DFT results

Compound	Method	Remark	Result
reaction SiCl2N(CH3)2* → N(CH3)2* + SiCl2* on Si-terminated PtSi(011) (axes b < a < c)	r2SCAN+rVV10//rev-vdW-DF2	not checked against measurements	ΔrE for separately adsorbed species 0.22 eV
a vacancy of Te beside a vacancy of Te in the same plane in free-standing monolayer 2H-MoTe2	r2SCAN+rVV10	not checked against measurements	pairing energy for neutral defects (positive = bound) 0.20 eV